First-principles data

HSE run on SrSc2In3 (P4/mmm), (101) surface, 6.9 Å film finished: work function = 3.45 eV
r2SCAN+rVV10 run on NiV₂TiSi₂(11-20) (R-3m), 5.5 Å slab (remark: doubtful) finished: work function = 4.25 eV
GGA-PBEsol run on InPdPtLa(10-10) (P6₃mc), 8.0 Å slab finished: work function = 3.53 eV
r2SCAN+SOC run on ZnLaCa(110) (I4mm), 5.1 Å slab finished: work function = 2.98 eV
HSE run on PtBaSi₃(100) (I4mm), 8.8 Å slab finished: work function = 3.64 eV
r²SCAN run on silver ferrite (AgFeO₂), (001) surface slab, ≈10-Å-thick layer, indices in the ordered crystal's lattice basis (remark: doubtful) finished: work function = 4.21 eV
GGA-PBEsol run on Au₄Y(100) (C2/m), 10.0 Å slab finished: work function = 4.56 eV
r²SCAN run on Hg₂Yb, (11-20) surface slab, approximately 10 Å thick, with Au on the outermost Hg sites finished: work function = 3.72 eV
GGA-PBEsol run on GaTi₆N(11-20) (R-3), 11.5 Å slab finished: work function = 3.74 eV
HSE run on CaMg3Cu3 (P63/m), (0001) surface, 8.4 Å film finished: work function = 3.47 eV
r²SCAN run on NbVMo2B4 (Amm2), (010) surface, 7.9 Å film finished: work function = 4.23 eV
GGA-PBEsol run on SnPd₅(10-10) (R32), 5.5 Å slab finished: work function = 4.89 eV
r²SCAN run on Co2Pt (C2/m), (100) surface, 15.4 Å film finished: work function = 4.68 eV
GGA-PBEsol run on Sc3Pt2 (P-3m1), (10-10) surface, 7.9 Å film finished: work function = 3.90 eV
GGA-PBEsol run on Pd₄SrSi₂(001) (P4₂/mnm), 7.5 Å slab finished: work function = 3.73 eV
r2SCAN+rVV10 run on CoSc₅(100) (C2/m), 10.1 Å slab finished: work function = 3.26 eV